Q: What does HSEsol give for NaAuS2 [P4/mbm]?
A: The calculated band gap is 1.57 eV.